Simulation summary

Q: What does DFT (r2SCAN) give for CaMg2Pt3 [P4/mmm] (on the lattice of CaMg2Au3)?
A: The lowest optical phonon at the zone centre (negative if imaginary) is 51.70 cm⁻¹.

Task: estimate the GFN1-xTB (tight binding) result for ordered AlP₀.₈As₀.₂ [Imm2, orthorhombic].
Answer: lowest optical phonon at the zone centre (negative if imaginary) 74.96 cm⁻¹

Q: What does DFT-PBEsol give for Ni₂P [I4/mcm, tetragonal] (at a pressure of 8 GPa)?
A: The lowest optical phonon at the zone centre (negative if imaginary) is 54.11 cm⁻¹.

Task: estimate the rVV10 result for ordered YAl₀.₅In₀.₅Br₄ [P1̄, triclinic] (same cell size and shape as Y₂AlInI₈).
Answer: lowest optical phonon at the zone centre (negative if imaginary) -44.75 cm⁻¹